Computed values

We ran the study of adsorption in HSE06+D4 (starting from r2SCAN's structures) on the (001) surface plane of Rh₄Pd₄Zn₆Te in P4mm and found that its HSE06+D4 adsorption energy of hydrogen is -0.39 eV.